Formula & Space group & System & Functional & Shortest Fe–N separation, defect charge +3 [Å] & Shortest Fe–N separation, defect charge +2 [Å] & Shortest Fe–N separation, defect charge +1 [Å] & Shortest Fe–B separation, defect charge -1 [Å] & Shortest Fe–B separation, defect charge -2 [Å] & Shortest Fe–B separation, defect charge -3 [Å] \\
\hline
Al7 B1 N8 & No. 8 & Fe at an interstitial site, chemically ordered alloy & DD-RSH-CAM & 1.86 & 1.89 & 1.89 & 1.82 & 1.91 & 1.96 \\